Computed values

When sulfur at the oxygen position adjacent to sulfur at the oxygen position in wurtzite ZnO (charge +1, spin 1/2, about Cs symmetry, nucleus: Zn with 3 O at 1.94 to 1.95 Å and 1 S at 2.29 Å, 2.29 Å from the atom with the most spin, mean of 2 alike) is calculated with DD-PBE0 on HSE06 geometries (remark: this charge is never the stable one), the C_Q(⁶⁷Zn) is 18.7 MHz and the Voronoi atomic spin population ρ is 0.002 electrons.